Calculated properties

ThPd2Ge2 (I4/mmm) was studied in r2SCAN, where its density of electronic states g(E) within roughly 0.2 eV on either side of the Fermi level equals 0.426 states/eV per atom.